DFT results

compound & space group & case & theory & remark & isotropic hyperfine parameter a for ¹⁷O [MHz] & axial component of the ¹⁷O hyperfine tensor, (A∥ − A_iso)/2 [MHz] & e²qQ/h for ¹⁷O [MHz] & asymmetry parameter η & N↑ − N↓ in the atom's Voronoi cell [electrons] & s-orbital spin population in the atom's PAW sphere [electrons] \\
\hline
o-HfO2 & #29 & complex formed by titanium at the hafnium position and a hydrogen interstitial, charge +2, spin 1/2, about C1 symmetry, nucleus: O with 3 Hf at 2.01 to 2.20 Å, 4.97 Å from the atom with the most spin & HSE & the electron may be partly the host's own & -3.48 & -3.31 & 1.84 & 0.39 & 0.018 & 0.001 \\